Simulation summary

Within DD-PBE0 on HSE06 geometries, an As–H defect pair (As_Si–Hᵢ) in α-quartz silica in No. 154 (charge +1, spin 1/2, about C1 symmetry, nucleus: As with 4 O at 1.71 to 2.20 Å, part of the defect and with the most spin) (remark: this charge is never the stable one; the isotropic part lacks core polarization) is found to have an isotropic part of the ⁷⁵As hyperfine interaction of 4286 MHz and a ⁷⁵As anisotropic hyperfine constant b (A∥ = a + 2b) of 127 MHz.
the interface between fcc Rh(111) and CsCl-type NiAl(110) (stacking listed from the bottom, 13:7 coincidence supercell, up to 0.8% strain, close-packed rows aligned) was studied in LAK + Landauer transport (remark: the same calculation in r2SCAN missed its lab check on sharp joins of pure metals; an idealized interface), where its area-specific resistance equals 0.644 fΩ m², its mean electron reflectivity seen from the lower Rh equals 66.9 %, its mean electron reflection probability, upper NiAl side equals 28.1 % and its Landauer conductance per unit area equals 0.7376 ×10¹⁵ S/m².
a parallel bilayer of WS2 on MoS2 midway between AbA BcB and AbA CaC stacking (sites lettered from the bottom, anions in capitals, strained to a common lattice, doped by two symmetric gates, carriers at 300 K, atoms held fixed) was studied in DFT (LDA) (remark: not checked against measurements), where its electronic free energy minus that of the AbA BcB-stacked structure, both doped with 3×10¹³ holes per square centimeter equals 19.68 meV per unit cell, its electronic free energy minus that of the AbA BcB-stacked structure, both doped with 1×10¹³ holes per square centimeter equals 18.49 meV per unit cell, its electronic free energy minus that of the AbA BcB-stacked structure, both doped with 0.3×10¹³ holes per square centimeter equals 17.99 meV per unit cell, its electronic free energy relative to AbA BcB stacking with no carriers equals 17.76 meV per unit cell, its Fel − Fel(AbA BcB) at 0.3×10¹³ electrons per cm² equals 17.83 meV per unit cell and its Fel − Fel(AbA BcB) at 1×10¹³ electrons per cm² equals 17.96 meV per unit cell.
a heterostructure of monolayer SnS₂ on polar monolayer CuInP₂Se₆ (√3×√3-on-1×1 heterostructure, rotation angle θ = 30°, misfit strain in the polar layer, which is polarized away from the SnS₂ on its Cu-free side) was studied in optB86b-vdW (remark: not checked against measurements), where its ΔEv (SnS₂ edge minus polar-layer edge) equals -0.985 eV, its top of the SnS₂ valence band referred to the vacuum level under the polar layer equals -6.398 eV, its conduction band offset of SnS₂ relative to the polar layer equals -0.300 eV and its conduction band minimum of SnS₂ relative to the vacuum level below the polar layer equals -4.829 eV.
MoO₃ adsorbed on the Mo (111) facet was studied in optB88-vdW//rev-vdW-DF2 (remark: the same calculation in rev-vdW-DF2 missed its lab check), where its adsorbate binding energy (negative = attractive) equals -7.78 eV and its formation energy referenced to solid Mo and gas-phase H₂O and H₂ equals -5.05 eV.
Within a mean-field microkinetic model on rev-vdW-DF2 (worse than guessing on published processes), the thermal ALD cycle Ru(Me-amd)2(CO)₂ / purge / HCOOH / purge for Ru on Ru(10-15) (doses: 10 Pa for 2 s then 100 Pa for 10 s, with 5 s purges, Me-amd: N,N'-dimethylacetamidinate) (remark: this model missed its lab check; every site acts as a step edge in the model; the precursor already loosens a ligand as it lands; the model has no sink for the precursor's carbon, so any that stays limits growth; no growth of Ru; that may be false, as this functional puts deposition too far uphill; not yet steady) is found to have a net areal density of Ru atoms added per cycle at 100 °C of 0.14 atoms/nm².
Within DFT (r2SCAN), a free-standing (0001) nanofilm (thickness 2.39 nm) of MoP (molybdenum phosphide) in No. 187 (15 atomic layers, Mo-terminated on both sides, T = 300 K, transport along [11-20]) (remark: not checked against measurements) is found to have a ballistic conductance per unit width for a Fermi level shift of -0.2 eV of 17.7 G₀/nm, a ballistic conductance per unit width for a Fermi level shift of -0.1 eV of 18.2 G₀/nm, a ballistic conductance per unit width for a Fermi level shift of +0.1 eV of 16.7 G₀/nm and a ballistic conductance per unit width for a Fermi level shift of +0.2 eV of 16.2 G₀/nm.
W₂N (ditungsten nitride) in No. 141 was studied in DFT-PBEsol (remark: not checked against measurements; the lattice has imaginary phonons at 295 K in one or more functionals), where its Fermi surface area (both spin channels included) equals 37.6 Å⁻², its average Fermi velocity equals 5.36 ×10⁵ m/s and its N(EF) equals 0.563 states/(eV atom).
gaseous ScCl3 (name: scandium trichloride) was studied in binary-encounter-Bethe (BEB) theory on Hartree-Fock orbitals with an ωB97M-V threshold (remark: not checked against measurements; Hartree-Fock's electronic state may differ from DFT's), where its total electron impact ionisation cross-section at 12 eV equals 0.0345 Å², its total electron impact ionisation cross-section at 15 eV equals 1.33 Å², its total electron impact ionisation cross-section at 20 eV equals 4.59 Å², its total electron impact ionisation cross-section at 30 eV equals 8.54 Å², its total electron impact ionisation cross-section at 50 eV equals 11.6 Å² and its total electron impact ionisation cross-section at 70 eV equals 12.2 Å².
gaseous CH2FCHF2⁺ (doublet, cation of: 1,1,2-trifluoroethane) was studied in ωB97X-D3(BJ), where its Hirshfeld charge per F atom equals 0.05 e, its net charge on the CH₂ group from Hirshfeld population analysis equals 0.43 e, its net charge on the CH group from Hirshfeld population analysis equals 0.42 e, its lowest Hirshfeld spin population (Nα − Nβ) on one F atom equals 0.10, its maximum Hirshfeld spin population on a single F atom equals 0.13 and its Hirshfeld Nα − Nβ for the CH₂ group equals 0.36.
the reaction Ti(CH3NCH2)(N(CH3)2)3* → Ti(N(CH3)2)3* + CH3NCH2* on Si-terminated TiSi(210) (axes b < c < a) was studied in optB88-vdW//rev-vdW-DF2 (remark: this method puts whole depositions too far uphill), where its reaction energy relative to isolated adsorbed species, without coadsorbate interactions equals -0.79 eV.
gaseous Hf(OMe)3(SMe) (name: (methanethiolato)trimethoxohafnium) was studied in ωB97X-D3(BJ), where its largest O–Hf–S bond angle equals 109 °.
Within PBEsol on HSE06 geometries, a C–vacancy defect pair (C_N–v_N) in Si₂N₂O (disilicon dinitride oxide) in No. 36 (charge -1, spin 1/2, about C1 symmetry, nucleus: Si with 1 O at 1.62 Å and 3 N at 1.70 to 1.72 Å, 2.95 Å from the atom with the most spin) (remark: the isotropic part lacks core polarization) is found to have an isotropic hyperfine constant a(²⁹Si) of -34.9 MHz and a silicon-29 dipolar hyperfine coupling constant (A∥ − A_iso)/2 of -2.28 MHz.
CH₂CC* → CHCC* + H* on the Si-terminated tetragonal MoSi₂(112) surface was studied in rev-vdW-DF2, where its length of the breaking C-H bond in the transition state equals 1.47 angstrom, its ν‡ (magnitude of the imaginary frequency, fixed slab) equals 1158 cm^-1, its Bader charge on the adsorbate in the transition state (net) equals -2.37 e and its zero-point energy correction to the forward activation energy equals -0.17 eV.
Within DLPNO-CCSD(T)/CBS//B3LYP-D4 plus ωB97M-V/SMD solvation, cleavage of the Si–O bond in Si(CH₃)₂F-OSiH₃, a molecular model of low-k organosilicate glass, by the OH⁻ ion in water (3 additional explicit water molecules, 1 M etchant, associative mechanism) (remark: this method missed its lab check) is found to have a free energy of the pre-reaction complex with respect to the isolated reactants at 25 °C of 40.0 kJ mol⁻¹, a Gibbs free energy of the first transition state (Si-O bond formation) relative to the separated reactants at 25 °C of 54.9 kJ mol⁻¹, a free energy ΔG of the reaction intermediate referenced to infinitely separated reactants (adduct, 25 °C) of 22.0 kJ mol⁻¹, a ΔG of TS2 vs. separated reactants (Si–O cleavage, 25 °C) of 32.3 kJ mol⁻¹ and a ΔG of the product complex vs. separated reactants (25 °C) of -3.9 kJ mol⁻¹.
An added Al atom (bonded to 5 O at 1.84 to 2.02 Å and 1 N at 2.04 Å; 2.0 Å into the amorphous Al2O3 from the electrode's outer plane) at Al on Ti's site (2.0 Å into the amorphous Al2O3 from the electrode's outer plane) in a stack of amorphous Al₂O₃ capacitor with TiN(001) electrodes and 5.2 excess O atoms per nm² was studied in LAK ΔSCF on r2SCAN geometries (remark: atoms' shifts narrowly missed their lab check; one small model of the interface; the stack has a lower, rebuilt form; includes a wider rearrangement of the stack; atoms move off their sites; the shift's zero is unsure by a few tenths of an eV; the frozen core made Al's shifts 12% off in test molecules), where its Al 2p binding energy shift with respect to the average in defect-free amorphous Al₂O₃ at 3–5.5 Å from the metal equals 0.07 eV.
Within LAK, Al on Hf's site in a stack of monoclinic HfO₂(001) between TaC(001) electrodes (7-fold O-coordinated site in m-HfO₂, 8.7 Å from the electrode's outermost plane at interface 1, 7.5×10¹³ cm⁻²) (remark: one site in one model; not checked against measurements) is found to have an E_f at the electrode Fermi level, relative to fcc Al and hcp Hf of 1.44 eV.
Within r2SCAN + Boltzmann transport with a constant mean free path, pyrochlore bismuth iridate (at the r2SCAN equilibrium geometry) (remark: this method missed its lab check) is found to have an ordinary Hall coefficient for ωcτ ≪ 1 at 295 K (RH < 0 for electrons) of 4.48 ×10⁻¹⁰ m³/C.
Within ωB97M-V//ωB97X-D3(BJ), gaseous HfCpH⁻ (anion of: (cyclopentadienyl)hydridohafnium) is found to have a spin multiplicity of the ground state of 2.
Within DFT-PBEsol, an In₂S₃ monolayer (α-In₂Se₃ prototype) (at -1% biaxial strain, in a form that is polar, but stacked as AbBaC, on the polar form's lattice) (remark: not checked against measurements) is found to have an E − E_polar of 7.53 meV per 5-atom cell.
a 5-layer stack of MoS2 in AbA BcB CbC BcB CbC stacking (sites lettered from the bottom, anions in capitals) was studied in HSE06 on r2SCAN+rVV10 geometries (remark: not checked against measurements), where its change in average atomic-site electrostatic potential from layer 1 to layer 2 (numbered from the bottom up) equals -44.0 mV, its change in average atomic-site electrostatic potential from layer 2 to layer 3 (numbered from the bottom up) equals -0.9 mV, its change in average atomic-site electrostatic potential from layer 3 to layer 4 (numbered from the bottom up) equals -0.2 mV and its change in average atomic-site electrostatic potential from layer 4 to layer 5 (numbered from the bottom up) equals -6.5 mV.
the P6₃mc phase of GaN with 1.39% of its nitrogen atoms replaced by tellurium (6.1×10²⁰ cm⁻³) (neutral dopants on a regular lattice, r2SCAN cell of the dopant-free crystal, SOC off) was studied in TASK on r2SCAN geometries (remark: not checked against measurements), where its number of delocalised electrons contributed per dopant equals 1.
Within PBEsol on r2SCAN geometries, the recoil ejection of Cl from the surface of surface obtained by adding 8.4 Cl atoms per nm² to bare Cu(110) (primary knock-on atom Cl in the topmost position, 2 Cl–Cu bonds to the slab, directed along the normal toward vacuum, 0.72 nm² cell, 0 K) (remark: the same calculation in r2SCAN missed its lab check on differences between elements' cohesive energies) is found to have an unrelaxed removal energy of neutral Cl (all atoms fixed) of 3.72 eV.
the gas-phase ion-pair formation e⁻ + PtMe2(cod) → PtMe(cod)⁺ + CH3⁻ + e⁻ (cod: 1,5-cyclooctadiene) was studied in ωB97M-V//ωB97X-D3(BJ) (remark: not checked against measurements), where its minimum energy thermochemically required for the reaction at 0 K equals 8.91 eV.